First-principles data

* YOs₂SiC [Cmcm]: the Boltzmann equation for a metal (r2SCAN, scaled by Ziman's formula, with PBEsol's spin-orbit correction) ρ_ph(77 K) from Ziman's formula (r2SCAN, with any SOC correction) 7.17 μΩ cm
* Sr2PtZn3 [Fmmm]: the Boltzmann equation for a metal (r2SCAN, scaled by Ziman's formula, with PBEsol's spin-orbit correction) ρ_ph(77 K) from Ziman's formula (r2SCAN, with any SOC correction) 4.81 μΩ cm
* CaIrSn₂ [Cmcm]: the Boltzmann equation for a metal (r2SCAN, scaled by Ziman's formula, with PBEsol's spin-orbit correction) ρ_ph(77 K) from Ziman's formula (r2SCAN, with any SOC correction) 4.96 μΩ cm
* ZrSnGe [Cmcm]: the Boltzmann equation for a metal (r2SCAN, scaled by Ziman's formula, with PBEsol's spin-orbit correction) ρ_ph(77 K) from Ziman's formula (r2SCAN, with any SOC correction) 7.57 μΩ cm
* Sc₂SbSe [Pmmn]: the Boltzmann equation for a metal (r2SCAN, scaled by Ziman's formula, with PBEsol's spin-orbit correction) ρ_ph(77 K) from Ziman's formula (r2SCAN, with any SOC correction) 3.13 μΩ cm
* Hf₂Pd [I4/mmm]: the Boltzmann equation for a metal (r2SCAN, scaled by Ziman's formula, with PBEsol's spin-orbit correction) ρ_ph(77 K) from Ziman's formula (r2SCAN, with any SOC correction) 3.61 μΩ cm
* ThZr₄ [I4/m]: the Boltzmann equation for a metal (r2SCAN, scaled by Ziman's formula, with PBEsol's spin-orbit correction) ρ_ph(77 K) from Ziman's formula (r2SCAN, with any SOC correction) 17.20 μΩ cm
* Rh₄Sn₃As [R3], spin-orbit: if heavy: the Boltzmann equation for a metal (r2SCAN, scaled by Ziman's formula, with PBEsol's spin-orbit correction) ρ_ph(77 K) from Ziman's formula (r2SCAN, with any SOC correction) 13.90 μΩ cm
* Ti₂ReHg [Fm-3m], spin-orbit: if heavy: the Boltzmann equation for a metal (r2SCAN, scaled by Ziman's formula, with PBEsol's spin-orbit correction) ρ_ph(77 K) from Ziman's formula (r2SCAN, with any SOC correction) 4.88 μΩ cm
* YAuIn₂ [I4/mmm]: the Boltzmann equation for a metal (r2SCAN, scaled by Ziman's formula, with PBEsol's spin-orbit correction) ρ_ph(77 K) from Ziman's formula (r2SCAN, with any SOC correction) 4.41 μΩ cm
* Ti3TaC4 [Pm-3m]: the Boltzmann equation for a metal (r2SCAN, scaled by Ziman's formula, with PBEsol's spin-orbit correction) ρ_ph(77 K) from Ziman's formula (r2SCAN, with any SOC correction) 0.96 μΩ cm
* Sc5Sb4Te [C2/m], spin-orbit: if heavy: the Boltzmann equation for a metal (r2SCAN, scaled by Ziman's formula, with PBEsol's spin-orbit correction) ρ_ph(77 K) from Ziman's formula (r2SCAN, with any SOC correction) 2.73 μΩ cm
* TiWCu [P4/nmm]: the Boltzmann equation for a metal (r2SCAN, scaled by Ziman's formula, with PBEsol's spin-orbit correction) ρ_ph(77 K) from Ziman's formula (r2SCAN, with any SOC correction) 1.91 μΩ cm
* Hf6PtSb2 [P-62m]: the Boltzmann equation for a metal (r2SCAN, scaled by Ziman's formula, with PBEsol's spin-orbit correction) ρ_ph(77 K) from Ziman's formula (r2SCAN, with any SOC correction) 8.50 μΩ cm
* Th2C2As [C2/c]: the Boltzmann equation for a metal (r2SCAN, scaled by Ziman's formula, with PBEsol's spin-orbit correction) ρ_ph(77 K) from Ziman's formula (r2SCAN, with any SOC correction) 10.17 μΩ cm
* NiAuSb2 [P-3m1]: the Boltzmann equation for a metal (r2SCAN, scaled by Ziman's formula, with PBEsol's spin-orbit correction) ρ_ph(77 K) from Ziman's formula (r2SCAN, with any SOC correction) 2.79 μΩ cm